Relaxed structures from a DFT study of interstitial Ti at the Frank partial of vacancy type in Si (Fd-3m)

They can include metastable forms and reference structures, such as a clean host or a free molecule. Learned potentials proposed many of the starting structures, and made any amorphous part.

The defect in the dipole's cell (Si616Ti, charge +1, net moment 3 μB), relaxed in r2SCAN:
617
Lattice="21.269 -20.057 -2.2998 19.0102 20.057 1.6686 0 0 15.3992" pbc="T T T"
Si 31.864 -7.049 -0.557
Si 34.042 -6.05 -0.589
Si 34.054 -3.655 -0.615
Si 29.589 -3.143 -0.613
Si 36.287 -2.79 -0.624
Si 23.006 -13.38 -0.362
Si 23.033 -11.028 -0.366
Si 29.718 -10.592 -0.448
Si 25.261 -10.155 -0.395
Si 25.291 -7.796 -0.394
Si 20.737 -7.297 -0.357
Si 27.481 -6.792 -0.434
Si 20.725 -4.991 -0.351
Si 27.508 -4.414 -0.42
Si 22.926 -4.216 -0.36
Si 18.59 -1.136 -0.364
Si 18.453 -17.28 -0.342
Si 20.724 -16.521 -0.349
Si 20.752 -14.171 -0.341
Si 16.211 -13.317 -0.304
Si 16.207 -10.956 -0.291
Si 18.489 -10.338 -0.329
Si 18.498 -8.02 -0.336
Si 14.018 -6.882 -0.292
Si 14.034 -4.547 -0.329
Si 16.339 -4.17 -0.343
Si 22.744 -1.938 -0.288
Si 11.751 -9.706 -0.182
Si 11.727 -7.318 -0.162
Si 24.852 -1.119 -0.213
Si 7.359 -6.054 -0.085
Si 24.816 1.145 -0.115
Si 7.394 -3.635 -0.044
Si 9.662 -2.884 -0.048
Si 2.826 -0.381 0.041
Si 27.097 1.364 0.048
Si 7.314 0.441 0.129
Si 9.549 -0.346 0.24
Si 30.74 0.34 1.079
Si 32.975 -0.435 1.191
Si 30.735 -3.887 1.319
Si 32.918 -2.874 1.308
Si 13.176 -1.367 1.276
Si 39.713 -0.38 1.302
Si 37.466 0.393 1.278
Si 30.723 -6.318 1.369
Si 15.453 -1.137 1.435
Si 30.594 2.845 1.395
Si 32.95 6.106 1.448
Si 26.376 -13.252 1.536
Si 26.401 -10.875 1.525
Si 28.581 -9.875 1.484
Si 28.616 -7.485 1.478
Si 24.125 -7.135 1.538
Si 26.31 -3.858 1.53
Si 15.427 1.128 1.532
Si 32.925 3.601 1.458
Si 28.559 7.353 1.499
Si 28.517 9.742 1.521
Si 21.871 -17.287 1.575
Si 24.128 -16.486 1.568
Si 17.332 -14.12 1.618
Si 24.149 -14.123 1.56
Si 19.609 -13.419 1.589
Si 19.629 -11.081 1.591
Si 21.883 -10.312 1.564
Si 15.111 -10.095 1.64
Si 21.898 -7.98 1.563
Si 15.107 -7.75 1.627
Si 17.397 -7.242 1.592
Si 17.416 -4.944 1.582
Si 24.12 -4.808 1.555
Si 19.633 -4.226 1.577
Si 12.965 -3.655 1.594
Si 19.601 -1.921 1.57
Si 21.743 -1.149 1.634
Si 17.534 1.95 1.608
Si 26.264 6.91 1.615
Si 21.8 10.359 1.65
Si 24.081 10.98 1.617
Si 24.096 13.341 1.624
Si 12.835 -10.638 1.718
Si 26.06 -1.573 1.718
Si 21.689 1.15 1.685
Si 17.354 4.228 1.68
Si 23.92 4.187 1.672
Si 12.773 4.424 1.739
Si 26.217 4.581 1.685
Si 19.553 5.007 1.672
Si 19.546 7.313 1.677
Si 14.993 7.809 1.714
Si 21.785 8.04 1.658
Si 15.025 10.168 1.714
Si 17.253 11.042 1.685
Si 17.285 13.394 1.681
Si 19.539 14.186 1.661
Si 19.57 16.537 1.667
Si 21.842 17.292 1.66
Si 8.413 -6.997 1.825
Si 10.656 -6.365 1.789
Si 10.661 -3.947 1.836
Si 23.831 1.916 1.792
Si 12.803 6.802 1.753
Si 10.568 10.603 1.767
Si 3.981 -3.552 1.909
Si 6.25 -2.802 1.899
Si 4.001 2.802 1.943
Si 10.693 3.149 1.932
Si 6.235 3.664 1.934
Si 6.245 6.059 1.909
Si 8.423 7.06 1.877
Si 6.199 -0.388 2.028
Si 27.677 0.128 2.034
Si 3.963 0.409 1.978
Si 10.566 0.683 2.222
Si 29.716 -0.676 2.948
Si 12.603 -0.118 3.144
Si 34.095 0.379 3.146
Si 34.054 -3.654 3.236
Si 29.59 -3.142 3.238
Si 36.29 -2.794 3.227
Si 36.334 -0.401 3.192
Si 31.864 -7.049 3.292
Si 34.042 -6.049 3.261
Si 34.073 2.787 3.336
Si 36.329 3.574 3.261
Si 29.614 3.97 3.34
Si 29.718 -10.592 3.402
Si 27.482 -6.791 3.416
Si 27.508 -4.413 3.431
Si 16.448 -1.901 3.38
Si 29.619 6.387 3.394
Si 31.854 7.033 3.36
Si 18.454 -17.28 3.515
Si 20.725 -16.521 3.503
Si 20.752 -14.171 3.509
Si 23.006 -13.38 3.488
Si 16.19 -13.319 3.546
Si 23.033 -11.028 3.484
Si 18.485 -10.339 3.52
Si 25.262 -10.155 3.455
Si 18.498 -8.021 3.514
Si 25.291 -7.796 3.455
Si 20.737 -7.297 3.493
Si 20.726 -4.99 3.499
Si 14.034 -4.547 3.521
Si 16.339 -4.17 3.507
Si 22.927 -4.214 3.49
Si 18.59 -1.136 3.486
Si 18.537 1.164 3.537
Si 14.219 1.584 3.452
Si 25.175 7.774 3.548
Si 25.171 10.118 3.534
Si 27.443 10.672 3.465
Si 16.203 -10.957 3.556
Si 14.017 -6.881 3.557
Si 22.746 -1.936 3.563
Si 24.853 -1.114 3.639
Si 20.678 1.936 3.601
Si 27.312 3.669 3.586
Si 13.972 3.87 3.639
Si 20.639 4.241 3.596
Si 16.16 4.821 3.615
Si 22.853 4.964 3.597
Si 16.159 7.148 3.631
Si 22.886 7.261 3.579
Si 18.385 7.996 3.607
Si 18.404 10.328 3.606
Si 13.885 10.887 3.645
Si 20.657 11.099 3.58
Si 13.913 13.263 3.633
Si 20.685 13.438 3.582
Si 16.14 14.136 3.608
Si 22.962 14.141 3.557
Si 16.164 16.5 3.6
Si 18.42 17.299 3.594
Si 11.757 -9.709 3.657
Si 11.728 -7.323 3.687
Si 24.826 1.152 3.737
Si 11.668 7.497 3.691
Si 11.705 9.886 3.685
Si 7.36 -6.053 3.766
Si 7.394 -3.635 3.807
Si 9.662 -2.883 3.802
Si 9.563 6.327 3.8
Si 2.826 -0.381 3.891
Si 0.58 0.393 3.867
Si 27.104 1.38 3.898
Si 7.369 2.877 3.862
Si 9.549 3.896 3.85
Si 7.314 0.441 3.979
Si 9.549 -0.345 4.09
Si 30.735 0.357 4.927
Si 32.968 -0.435 5.044
Si 13.176 -1.367 5.126
Si 37.468 0.393 5.129
Si 30.723 -6.317 5.219
Si 30.735 -3.887 5.169
Si 32.916 -2.872 5.157
Si 39.713 -0.381 5.153
Si 30.614 2.896 5.219
Si 32.877 3.661 5.228
Si 28.581 -9.875 5.333
Si 28.617 -7.485 5.328
Si 15.453 -1.137 5.284
Si 32.925 6.079 5.256
Si 28.551 7.351 5.341
Si 21.873 -17.287 5.424
Si 24.129 -16.486 5.417
Si 24.151 -14.123 5.409
Si 19.604 -13.42 5.437
Si 26.377 -13.252 5.386
Si 19.628 -11.081 5.439
Si 26.402 -10.875 5.374
Si 21.882 -10.313 5.413
Si 21.899 -7.98 5.413
Si 17.397 -7.241 5.441
Si 24.125 -7.134 5.388
Si 17.416 -4.944 5.432
Si 24.121 -4.807 5.405
Si 19.634 -4.226 5.427
Si 26.31 -3.857 5.38
Si 12.965 -3.655 5.444
Si 19.602 -1.92 5.42
Si 15.426 1.128 5.382
Si 28.521 9.74 5.369
Si 17.326 -14.123 5.461
Si 15.11 -10.094 5.487
Si 15.107 -7.749 5.475
Si 21.743 -1.149 5.484
Si 21.69 1.151 5.535
Si 17.534 1.95 5.458
Si 17.352 4.228 5.531
Si 23.938 4.186 5.516
Si 26.242 4.568 5.504
Si 19.55 5.007 5.524
Si 26.263 6.902 5.466
Si 19.547 7.313 5.527
Si 21.785 8.04 5.508
Si 21.8 10.358 5.5
Si 17.253 11.043 5.535
Si 24.081 10.98 5.467
Si 24.096 13.342 5.474
Si 17.284 13.395 5.531
Si 19.539 14.186 5.511
Si 19.57 16.537 5.517
Si 21.842 17.292 5.509
Si 12.836 -10.643 5.559
Si 10.656 -6.365 5.635
Si 26.062 -1.571 5.568
Si 23.832 1.917 5.641
Si 12.773 4.424 5.588
Si 12.803 6.802 5.603
Si 14.993 7.809 5.564
Si 15.025 10.168 5.564
Si 10.568 10.603 5.617
Si 8.414 -6.998 5.674
Si 10.661 -3.948 5.685
Si 6.25 -2.801 5.748
Si 8.423 7.06 5.726
Si 3.981 -3.552 5.759
Si 3.964 0.408 5.828
Si 4.001 2.802 5.792
Si 10.693 3.149 5.782
Si 6.235 3.664 5.784
Si 6.246 6.059 5.758
Si 6.2 -0.388 5.878
Si 27.678 0.131 5.879
Si 10.566 0.683 6.072
Si 29.716 -0.672 6.794
Si 36.326 -0.397 7.04
Si 12.603 -0.118 6.994
Si 34.089 0.399 6.989
Si 31.864 -7.049 7.142
Si 34.042 -6.049 7.11
Si 34.054 -3.655 7.084
Si 29.59 -3.139 7.086
Si 36.288 -2.791 7.076
Si 34.037 2.814 7.12
Si 36.307 3.57 7.109
Si 16.449 -1.9 7.23
Si 29.616 3.971 7.184
Si 29.625 6.39 7.236
Si 31.866 7.026 7.194
Si 20.725 -16.521 7.35
Si 23.007 -13.38 7.336
Si 23.034 -11.028 7.333
Si 29.718 -10.591 7.252
Si 25.262 -10.154 7.304
Si 25.292 -7.795 7.305
Si 20.737 -7.296 7.342
Si 27.482 -6.79 7.266
Si 20.727 -4.99 7.348
Si 27.509 -4.412 7.28
Si 22.927 -4.214 7.34
Si 18.59 -1.136 7.335
Si 14.219 1.584 7.302
Si 27.445 10.67 7.311
Si 18.454 -17.28 7.352
Si 20.753 -14.171 7.354
Si 16.191 -13.319 7.393
Si 16.204 -10.957 7.401
Si 18.486 -10.339 7.369
Si 18.498 -8.021 7.363
Si 14.018 -6.881 7.405
Si 14.034 -4.547 7.37
Si 16.339 -4.17 7.356
Si 22.747 -1.935 7.412
Si 18.537 1.164 7.386
Si 27.313 3.672 7.427
Si 20.646 4.242 7.443
Si 22.862 4.962 7.439
Si 22.886 7.26 7.429
Si 25.175 7.772 7.396
Si 25.172 10.116 7.383
Si 20.657 11.099 7.43
Si 20.685 13.438 7.431
Si 22.962 14.142 7.407
Si 18.421 17.299 7.445
Si 11.757 -9.709 7.498
Si 11.728 -7.323 7.533
Si 24.855 -1.113 7.488
Si 20.679 1.936 7.45
Si 13.97 3.87 7.489
Si 16.158 4.821 7.465
Si 16.159 7.148 7.481
Si 11.668 7.497 7.541
Si 18.385 7.996 7.457
Si 11.705 9.886 7.535
Si 18.404 10.328 7.455
Si 13.885 10.887 7.495
Si 13.913 13.263 7.483
Si 16.14 14.135 7.459
Si 16.164 16.498 7.452
Si 7.359 -6.053 7.614
Si 24.828 1.152 7.585
Si 7.394 -3.635 7.656
Si 9.662 -2.883 7.651
Si 2.827 -0.381 7.741
Si 0.582 0.393 7.716
Si 27.106 1.384 7.744
Si 7.369 2.877 7.712
Si 9.549 3.896 7.7
Si 9.563 6.327 7.65
Si 7.314 0.441 7.829
Si 9.549 -0.345 7.94
Si 30.735 0.357 8.775
Si 32.968 -0.436 8.882
Si 30.735 -3.886 9.017
Si 32.917 -2.872 9.004
Si 13.175 -1.367 8.976
Si 39.713 -0.381 9.001
Si 37.467 0.393 8.974
Si 32.877 3.661 9.047
Si 30.723 -6.317 9.068
Si 15.453 -1.138 9.134
Si 30.615 2.895 9.063
Si 32.926 6.079 9.098
Si 26.376 -13.252 9.236
Si 26.401 -10.875 9.224
Si 28.581 -9.875 9.183
Si 28.616 -7.485 9.178
Si 24.126 -7.134 9.238
Si 26.311 -3.857 9.23
Si 15.426 1.128 9.232
Si 28.552 7.349 9.185
Si 28.522 9.738 9.217
Si 21.871 -17.287 9.273
Si 24.128 -16.486 9.267
Si 17.337 -14.12 9.302
Si 24.149 -14.123 9.259
Si 19.612 -13.419 9.283
Si 19.631 -11.08 9.287
Si 21.884 -10.312 9.262
Si 15.112 -10.094 9.333
Si 21.899 -7.98 9.262
Si 15.107 -7.75 9.323
Si 17.397 -7.241 9.29
Si 17.416 -4.944 9.281
Si 24.121 -4.807 9.254
Si 19.634 -4.226 9.276
Si 12.965 -3.656 9.293
Si 19.602 -1.92 9.27
Si 21.744 -1.149 9.333
Si 17.534 1.95 9.307
Si 26.244 4.568 9.348
Si 26.264 6.901 9.314
Si 21.8 10.358 9.349
Si 24.081 10.98 9.314
Si 24.096 13.342 9.323
Si 12.836 -10.638 9.4
Si 26.063 -1.571 9.417
Si 21.69 1.151 9.384
Si 17.353 4.228 9.38
Si 23.939 4.186 9.363
Si 12.773 4.424 9.439
Si 19.551 5.007 9.37
Si 19.547 7.313 9.377
Si 14.993 7.808 9.414
Si 21.786 8.04 9.357
Si 15.026 10.167 9.414
Si 17.253 11.042 9.385
Si 17.285 13.394 9.381
Si 19.54 14.186 9.361
Si 19.57 16.536 9.367
Si 21.842 17.292 9.359
Si 8.414 -6.998 9.522
Si 10.656 -6.366 9.482
Si 10.661 -3.948 9.534
Si 23.831 1.916 9.488
Si 12.803 6.802 9.453
Si 10.568 10.603 9.467
Si 3.981 -3.552 9.609
Si 6.251 -2.802 9.598
Si 4.002 2.802 9.642
Si 10.693 3.148 9.632
Si 6.235 3.664 9.634
Si 6.246 6.059 9.608
Si 8.423 7.06 9.576
Si 6.2 -0.388 9.728
Si 27.678 0.133 9.725
Si 3.964 0.408 9.678
Si 10.566 0.683 9.922
Si 29.716 -0.673 10.64
Si 12.603 -0.118 10.844
Si 34.095 0.378 10.831
Si 34.055 -3.657 10.931
Si 29.591 -3.14 10.936
Si 36.29 -2.795 10.925
Si 36.334 -0.401 10.888
Si 34.071 2.79 10.907
Si 31.864 -7.05 10.992
Si 34.043 -6.051 10.958
Si 36.328 3.574 10.956
Si 29.619 3.964 11.031
Si 31.855 7.034 11.026
Si 29.718 -10.592 11.102
Si 27.482 -6.79 11.115
Si 27.509 -4.412 11.13
Si 16.448 -1.901 11.08
Si 29.622 6.383 11.083
Si 18.454 -17.28 11.208
Si 20.725 -16.521 11.201
Si 20.752 -14.171 11.206
Si 23.006 -13.38 11.187
Si 16.222 -13.314 11.241
Si 16.21 -10.953 11.247
Si 23.033 -11.028 11.183
Si 18.491 -10.336 11.217
Si 25.262 -10.155 11.154
Si 18.499 -8.019 11.212
Si 25.292 -7.795 11.155
Si 20.739 -7.295 11.192
Si 20.727 -4.989 11.198
Si 14.034 -4.548 11.22
Si 16.339 -4.17 11.206
Si 22.927 -4.213 11.189
Si 18.59 -1.136 11.185
Si 18.537 1.163 11.236
Si 14.219 1.584 11.152
Si 25.177 7.774 11.243
Si 25.172 10.118 11.231
Si 27.444 10.67 11.157
Si 11.751 -9.707 11.336
Si 14.018 -6.882 11.254
Si 22.747 -1.935 11.262
Si 24.855 -1.113 11.337
Si 20.678 1.936 11.299
Si 27.314 3.668 11.27
Si 13.971 3.87 11.339
Si 20.641 4.241 11.291
Si 16.16 4.821 11.315
Si 22.856 4.963 11.282
Si 16.159 7.148 11.331
Si 22.887 7.261 11.279
Si 18.385 7.996 11.306
Si 18.404 10.328 11.306
Si 13.885 10.886 11.344
Si 20.657 11.099 11.279
Si 13.913 13.262 11.331
Si 20.685 13.437 11.281
Si 16.14 14.135 11.308
Si 22.962 14.141 11.257
Si 16.164 16.498 11.299
Si 18.421 17.299 11.294
Si 11.727 -7.319 11.383
Si 24.826 1.152 11.433
Si 11.668 7.496 11.39
Si 11.705 9.886 11.385
Si 7.359 -6.054 11.464
Si 7.394 -3.635 11.506
Si 9.662 -2.884 11.501
Si 9.563 6.327 11.5
Si 2.826 -0.381 11.591
Si 0.58 0.393 11.566
Si 27.104 1.382 11.592
Si 7.369 2.877 11.562
Si 9.549 3.896 11.55
Si 7.314 0.441 11.679
Si 9.549 -0.346 11.79
Si 30.75 0.339 12.623
Si 32.979 -0.443 12.735
Si 13.175 -1.367 12.826
Si 37.466 0.393 12.826
Si 32.933 3.62 12.821
Si 30.723 -6.318 12.918
Si 30.736 -3.887 12.867
Si 32.92 -2.878 12.854
Si 39.712 -0.38 12.852
Si 30.591 2.848 12.9
Si 32.962 6.115 12.902
Si 28.581 -9.875 13.033
Si 28.617 -7.485 13.028
Si 15.453 -1.138 12.984
Si 28.561 7.349 13.03
Si 21.872 -17.287 13.123
Si 24.128 -16.486 13.117
Si 24.149 -14.123 13.109
Si 19.61 -13.419 13.137
Si 26.376 -13.252 13.085
Si 19.629 -11.08 13.139
Si 26.401 -10.875 13.074
Si 21.883 -10.312 13.113
Si 21.899 -7.98 13.112
Si 17.396 -7.244 13.141
Si 24.126 -7.134 13.088
Si 17.414 -4.945 13.131
Si 24.121 -4.807 13.104
Si 19.633 -4.228 13.126
Si 26.31 -3.857 13.08
Si 12.965 -3.656 13.143
Si 19.6 -1.922 13.119
Si 15.427 1.128 13.082
Si 28.518 9.74 13.065
Si 17.335 -14.123 13.162
Si 15.122 -10.099 13.186
Si 15.104 -7.751 13.175
Si 21.742 -1.15 13.182
Si 21.688 1.15 13.234
Si 17.534 1.95 13.157
Si 17.354 4.228 13.23
Si 23.925 4.186 13.208
Si 26.225 4.578 13.174
Si 19.553 5.007 13.221
Si 26.266 6.909 13.166
Si 19.547 7.313 13.227
Si 21.785 8.04 13.206
Si 21.801 10.358 13.199
Si 17.253 11.043 13.235
Si 24.081 10.98 13.164
Si 24.096 13.341 13.173
Si 17.284 13.395 13.231
Si 19.539 14.186 13.211
Si 19.57 16.537 13.216
Si 21.842 17.292 13.209
Si 12.832 -10.595 13.259
Si 10.656 -6.367 13.335
Si 26.063 -1.571 13.267
Si 23.83 1.915 13.337
Si 12.773 4.424 13.289
Si 12.803 6.802 13.303
Si 14.993 7.809 13.264
Si 15.025 10.168 13.264
Si 10.568 10.602 13.316
Si 8.413 -6.999 13.373
Si 10.661 -3.948 13.384
Si 6.25 -2.802 13.448
Si 8.423 7.06 13.426
Si 3.981 -3.552 13.459
Si 3.963 0.408 13.528
Si 4.001 2.802 13.492
Si 10.693 3.149 13.482
Si 6.235 3.664 13.483
Si 6.245 6.058 13.458
Si 6.199 -0.388 13.578
Si 27.68 0.133 13.572
Si 10.566 0.683 13.772
Si 29.716 -0.676 14.492
Si 36.328 -0.393 14.74
Si 12.603 -0.118 14.693
Si 34.085 0.39 14.686
Si 34.063 2.791 14.818
Si 36.317 3.573 14.808
Si 16.448 -1.901 14.93
Si 29.465 3.896 14.888
Ti 31.807 4.54 14.857
Si 29.599 6.395 14.944
Si 31.884 7.087 14.895
Si 14.219 1.584 15.001
Si 27.444 10.669 15.01
Si 18.538 1.164 15.086
Si 20.679 1.936 15.15
Si 27.19 3.662 15.136
Si 20.644 4.242 15.143
Si 22.861 4.964 15.138
Si 22.885 7.261 15.128
Si 25.174 7.774 15.095
Si 25.171 10.118 15.082
Si 20.658 11.099 15.129
Si 20.685 13.438 15.131
Si 22.962 14.141 15.107
Si 18.42 17.299 15.144
Si 13.972 3.87 15.189
Si 16.16 4.821 15.165
Si 16.159 7.148 15.181
Si 11.668 7.497 15.24
Si 18.385 7.996 15.156
Si 11.705 9.886 15.235
Si 18.404 10.328 15.155
Si 13.885 10.887 15.194
Si 13.913 13.263 15.182
Si 16.14 14.136 15.159
Si 16.163 16.499 15.151
Si 9.562 6.327 15.35
Si 0.58 0.393 15.416
Si 7.369 2.878 15.412
Si 9.549 3.896 15.4
